compound & space group & case & theory & density of states within about 0.4 eV of the Fermi energy [states/eV per atom] \\
\hline
Bi3S4 & R-3m & - & HSE06+D3(BJ) & 0.281 \\
Ca$_{2}$Cu$_{4}$Ge$_{3}$Pd & P$\bar{4}$m2, No. 115 & neutral germanium self-interstitial, 30-site supercell & GGA-PBEsol & 0.387 \\